With LAK on r2SCAN geometries, we obtain for an O atom (bonded to 2 Ga and 1 Zn at 1.83 to 1.93 Å) in reduced-density amorphous InGaZnO4 (ρ = 5.24 g cm⁻³) (pristine, quenched model 3) (remark: such values missed their lab check; a learned potential made the glass) a quadrupole coupling C_Q of ¹⁷O of 3.81 MHz.